First-principles data

r2SCAN-D4//PBE0-D3(BJ) gives the gas-phase reaction Co(MeCp)2 → Co(MeCp) + MeCp (remark: not checked against measurements; a ground state's spin is unsure) a bond dissociation enthalpy at 298 K of 388.9 kJ/mol.
RPBE//rev-vdW-DF2 gives the reaction Mo(NH)Cl* → Mo(HCl)N* on Mo/N-terminated β-Mo2N(001) (remark: a lower path, on which other bonds change too, may exist; a much lower path may exist) an activation barrier from the adsorbed reactant of 3.01 eV.